Simulation summary

PBEsol on rescaled r2SCAN geometries run on MoSi2 (I4/mmm), free-standing 0.59 nm thick (101) film, 6 atomic layers, both faces Si-terminated and cut 0.99 Å above the next Mo layer, with 7.4 O atoms/nm² adsorbed in an ordered layer on the top face, 300 K, current along [1-1-1] (remark: not checked against measurements) finished: G_ball/W = 3.32 G₀/nm, G_ballistic/A = 0.435 ×10¹⁵ S/m², specific ballistic conductance (G/A) divided by its bulk value = 2.80, conductivity normalised by its bulk value at the same constant τ = 0.904, fraction of the adsorbate-free film's ballistic conductance along the same lattice direction = 0.734
optB88-vdW//rev-vdW-DF2 run on the reaction CHOH* → HCO* + H* on Si-terminated TaSi2(10-12) (remark: the same calculation in rev-vdW-DF2 missed its lab check; the surface itself rearranges) finished: forward barrier Ea,fwd, referenced to the adsorbed reactant = 0.48 eV
ωB97X-D3(BJ) run on gaseous RhF4, name: rhodium tetrafluoride finished: vibrational zero-point energy = 0.236 eV, lowest normal-mode frequency (harmonic) = 38 cm^-1, maximum harmonic wavenumber ν̃_max = 746 cm^-1
scalar-relativistic r2SCAN run on an isolated pair of neutral Na and Se atoms, lowest electronic state found, the interaction energy over the bare nuclei's repulsion (remark: not checked against measurements) finished: φ(r = 0.2 Å) = 0.267, φ(r = 0.25 Å) = 0.211, φ(r = 0.3 Å) = 0.166, φ(r = 0.35 Å) = 0.131, φ(r = 0.4 Å) = 0.105, φ(r = 0.45 Å) = 0.0856